Computed values

rev-vdW-DF2 run on the reaction NiCp(NO)* → Ni(Cp)* + NO* on Ni/Si-terminated NiSi(111) precovered with 7.8 Ni per nm², 1.16 nm² cell finished: Ni–N distance in the transition state, breaking bond = 3.16 Å, ν‡ (magnitude of the imaginary frequency, fixed slab) = 44 1/cm, q_Bader(ads) at the TS = -0.80 e, ZPE(TS) − ZPE(reactant state) = -0.04 eV